Th2Ir2Pt4Ga in R-3m was studied in DFT (r2SCAN), where its density equals 16.84 g/cc, its decomposition energy (negative if stable) equals 99 meV per atom, its cohesive energy of the solid equals 6.64 eV atom⁻¹ and its DOS(EF) equals 0.52 per eV per atom.

Ac3Ru4Ge13 in Pm-3n was studied in DFT (r2SCAN), where its density equals 8.39 g/cc, its cohesive energy of the solid equals 4.66 eV atom⁻¹ and its DOS(EF) equals 0.475 per eV per atom.